1. SiH3Cl on the (321) surface of molybdenum: RPBE//rev-vdW-DF2 (remark: the same calculation in rev-vdW-DF2 missed its lab check on binding energies; some starts fell apart, so it may be short-lived) ΔG of adsorption at 200 °C and a pressure of 10 Pa, harmonic adsorbate model -0.25 eV, ΔG of adsorption at 300 °C and a pressure of 10 Pa, harmonic adsorbate model 0.00 eV, ΔG of adsorption at 400 °C and a pressure of 10 Pa, harmonic adsorbate model 0.24 eV